Formula	Space group	Case	Method	Result
rhodium copper germanide (Rh2CuGe)	Fm-3m	Ir-on-Rh substitution, 1/16 substitution	r2SCAN+rVV10	electronic density of states near the Fermi level (within about 0.4 eV) 0.398 states/eV per atom
hafnium iron selenide (Hf6FeSe2)	P31m	-	HSE06	electronic density of states near the Fermi level (within about 0.4 eV) 0.426 states/eV per atom
ScHCl	R-3m	-	r2SCAN+D3(BJ)	electronic density of states near the Fermi level (within about 0.4 eV) 0.247 states/eV per atom
A15 Mo3Sn	Pm-3n	Lu substituting for Sn, 1 in 8	PBEsol	electronic density of states near the Fermi level (within about 0.4 eV) 0.584 states/eV per atom
Ca8As5S	I-4	-	LDA	electronic density of states near the Fermi level (within about 0.4 eV) 0.487 states/eV per atom
MgCdZr6	Cmmm	-	PBEsol	electronic density of states near the Fermi level (within about 0.4 eV) 0.957 states/eV per atom; VRH shear modulus G 44.80 GPa; Hill-averaged Young's modulus 115.9 GPa; E_mix (ref. MgZr3 and CdZr3, both I4/mmm) 3.144 meV/atom; VRH Poisson's ratio 0.294; polycrystalline P-wave velocity 4.805 km/s
SrIr2Zn intermetallic	R-3m	neutral Zn monovacancy, supercell size: 32 atoms	HSE06	electronic density of states near the Fermi level (within about 0.4 eV) 0.561 states/eV per atom
TaMo23Ir8 intermetallic	I-4m2	-	r²SCAN	electronic density of states near the Fermi level (within about 0.4 eV) 1.006 states/eV per atom